First-principles data

When an Au_Si-H_i pair in diamond cubic Si (charge -1, spin 1/2, about C1 symmetry, nucleus: Si with 3 Si at 2.32 to 2.35 Å, 1 Au at 2.45 Å and 1 H at 2.62 Å, with the most spin) is calculated with DFT-HSE06, the local spin population from Voronoi analysis is 0.216 electrons, the site-projected net spin of s character (PAW sphere) is 0.014 electrons, the Np↑ − Np↓ in the atom's PAW sphere is 0.084 electrons and the d contribution to the site's PAW-sphere spin magnetisation is 0.001 electrons.